Formula  Symmetry  Method  Remark  Result
rhombohedral Pb$_3$SnSTe$_3$  #160  PBEsol  -  volume 30.7 Å³/atom
monoclinic Ge$_2$SeS  #8  mBEEF  doubtful: it includes the strain energy of another functional's geometry  formation energy -0.19 eV/atom
ScPt6In  P4/mmm  PET-OMat-S (machine-learned potential)  -  shear modulus (Hill average) 63.85 GPa; Young's modulus (Hill average) 172.1 GPa; elastic constant C11 247.6 GPa; elastic constant C12 157.4 GPa; elastic constant C13 160.7 GPa; elastic constant C33 244.4 GPa
ordered MgS$_{0.25}$Se$_{0.25}$Te$_{0.5}$  R3m, #160  MACE-MPA-0 (machine-learned potential)  -  formation energy -1.08 eV/atom